Computed values

- AuNi14Pt [No. 38]: DFT-r2SCAN states at the Fermi level per eV per atom of its element (Ni 3d) 0.84, states at the Fermi level per eV per atom of its element (Pt 5d) 0.47, states at the Fermi level per eV per atom of its element (Au 5d) 0.19